Computed values

amorphous InGaZnO4 with 6.9 OH per nm², surface Ga atom (bonded to 5 O; 2.7 Å below the adsorbate-free surface's top heavy atom) beside intact adsorbed AlCl3, coverage 0.86 per nm² | r2SCAN+rVV10 (remark: one small patch, and a learned potential made the glass; the surface is metastable, as it has a lower form; a bond of the surface opens) | minimum Ga–O bond length: 1.86 angstrom | maximum Ga–O bond length: 2.27 angstrom